Computed values

Within r2SCAN+D3(BJ)-ATM, VZn$_3$ in #194 is found to have a DOS within ~0.2 eV of E$_F$ of 0.334 states/eV per atom, a spin polarisation near the Fermi level of -5.43 %, a maximum spin magnetic moment on a single atom of 1.247 μ_B and a relative total energy (Pm$\bar{3}$m phase taken as zero) of 60.11 meV per atom.

Within BEEF-vdW, Zr$_2$SSe$_2$Te in #6 (+2.4% [001] uniaxial strain, lateral dimensions fixed) is found to have a DOS within ~0.2 eV of E$_F$ of 0.097 states/eV per atom, a strain-induced change in total energy of 4.247 meV per atom and a σ (uniaxial, tension positive) of 2.019 GPa.

Within hybrid DFT (HSE06), Nb$_2$W in #139 is found to have a DOS within ~0.2 eV of E$_F$ of 0.861 states/eV per atom and a Fermi-surface average of v$_F$ of 5.665 10⁵ m/s.

Within DFT (r2SCAN), PdCu in #166 is found to have a DOS within ~0.2 eV of E$_F$ of 0.441 states/eV per atom, a Fermi-surface average of v$_F$ of 6.528 10⁵ m/s, a free-carrier plasma energy averaged over all directions of 6.717 eV, a free-carrier plasma energy in the ab plane of 7.004 eV, a free-carrier plasma energy in the c direction of 6.101 eV and a bulk resistivity × MFP, directional mean of 8.383 10⁻¹⁶ Ω m².